| Formula | Space group | System | Method | Remark | Result |
|---|---|---|---|---|---|
| beta-Si3N4 | P63/m, #176 | Si-site Cr, charge 0, spin 1, about Cs symmetry, nucleus: Cr with 4 N at 1.79 to 1.84 Å, part of the defect and with the most spin | HSE06 | transition-metal guests' couplings missed their lab check; the orbital term is left out, and may be large | weakest principal component of the chromium-53 hyperfine interaction 12.0 MHz; ⁵³Cr principal hyperfine coupling constant (intermediate in magnitude) 18.8 MHz; ⁵³Cr principal hyperfine coupling constant (largest in magnitude) 30.3 MHz; core-polarization contribution to the ⁵³Cr isotropic hyperfine constant 52.5 MHz |
| TiN(100) (clean surface) | - | full inhibitor layer of methanethiol (bound by MeSH → CH3S* + ½ H2), 1.78 nm² supercell, coverage of 6.2 molecules/nm² | rev-vdW-DF2//r2SCAN+rVV10 | r2SCAN+rVV10 missed its lab check on layers' densities and losses; its electronic state is in doubt | mean energy of reaction per molecule -1.05 eV; ΔE for re-adding the most weakly bound molecule to the layer -0.51 eV |
| clean GaN(11-20) | - | reaction Mg (adatom) + Ga (top layer) → Mg (top layer) + Ga (adatom) (an adatom's exchange into the top layer), 1.14 nm² cell | ωB97M-V//r2SCAN+rVV10 | not checked against measurements | forward reaction barrier, Ea,fwd 0.67 eV; reverse barrier 1.50 eV |
| amorphous InGaZnO4 of low density (5.24 g/cm³) | - | O atom (bonded to 1 In, 1 Ga and 1 Zn at 1.83 to 2.05 Å), defect-free, quenched sample 3 | r2SCAN with semicore states | such values missed their lab check; a learned potential made the glass | ¹⁷O quadrupolar coupling constant C_Q 4.91 MHz |
| hydroxylated α-cristobalite SiO2(101) with 4.9 single silanols per nm² | - | reaction O-Sn(NMe2)3* → O-SnH(NMe2)2* + MeN=CH2 (β-hydride elimination; following O-H* + Sn(NMe2)4 → O-Sn(NMe2)3* + HNMe2; the grafted Sn is bonded to one O of the surface), periodic surface cell, 1.63 nm² | ωB97M-V//r2SCAN+rVV10 with a CCSD(T) cluster correction | not checked against measurements | forward reaction barrier, Ea,fwd 2.46 eV |
| gas-phase abstraction reaction of AlH(CH3)2 with CH3 to give Al(CH3)2 and CH4 | - | - | transition-state theory with Eckart tunneling on PBE0-D3(BJ)//ωB97X-D3(BJ) | - | log10 of the high-pressure-limit rate constant (cm³ molecule⁻¹ s⁻¹) at 100 °C -12.4; log10 of the high-pressure-limit rate constant (cm³ molecule⁻¹ s⁻¹) at 200 °C -12.5; log10 of the high-pressure-limit rate constant (cm³ molecule⁻¹ s⁻¹) at 300 °C -12.6; log10 of the high-pressure-limit rate constant (cm³ molecule⁻¹ s⁻¹) at 400 °C -12.6 |
| H–N bond scission of NH* to H* + N* over Rh(111) | - | - | rev-vdW-DF2 | this method missed its lab check | activation energy from the adsorbed reactant 1.17 eV |
| a single Mo adatom at a close-packed step, with Cu in every second site of its edge, of Mo(110) | - | - | transition-state theory on PBEsol with r2SCAN+rVV10's prefactor | the same calculation in r2SCAN+rVV10 missed its lab check on barriers; the adatom is metastable, as it's lower once it enters or rearranges the surface; the added element's arrangement is assumed | jump rate per path parallel to the step at its foot, 25 °C 2.7 s⁻¹; jump rate per path parallel to the step at its foot, 100 °C 700 s⁻¹; jump rate per path parallel to the step at its foot, 250 °C 390000 s⁻¹; jump rate per path parallel to the step at its foot, 400 °C 1.3e+07 s⁻¹ |
| aniline adsorbed on a free monolayer of MoS2 | - | 0.72 intact molecules per nm² | RPBE-D3//r2SCAN+rVV10 | not checked against measurements | binding energy to the surface (negative if bound) -0.68 eV |
| alpha-PbO2-type polymorph of TiO2 with 4 aluminum and 4 tantalum co-substituted for titanium in every 8 formula units | - | most stable arrangement identified, cell fully relaxed at 0 GPa | HSE06 on r2SCAN+rVV10 geometries | the same calculation in r2SCAN+rVV10 missed its lab check; these methods wrongly put other TiO2 phases below rutile; the α-PbO2-type cell's phonons weren't tested | E − E_rutile -75.0 meV per formula unit |
| gas-phase dissociative electron attachment e⁻ + Ru(MeCp) → Ru + MeCp⁻ | - | - | r2SCAN-D4//ωB97X-D3(BJ) | not checked against measurements; an atom's spin-orbit lowering may be too small | thermochemical onset at 0 K 1.57 eV |
| 4H-SiC | P63mc, #186 | F in an interstitial position, 4H polytype, charge -1, atom: Si with 1 F at 1.87 Å and 4 C at 1.91 to 1.94 Å, 1.9 Å from the defect | r2SCAN ΔSCF | such values missed their lab check; the frozen core may make Si's shifts 10 to 20% too large | Si 2p core-level shift relative to the same site in the perfect crystal -0.25 eV; Si 2p core-level binding energy shift relative to the average over Si sites in the perfect crystal -0.23 eV; initial-state Si 2p binding-energy shift with respect to the corresponding site in the pristine crystal -0.20 eV; ΔEB(Si 2p) due to final-state effects (vs. the same site in the pristine host) -0.05 eV |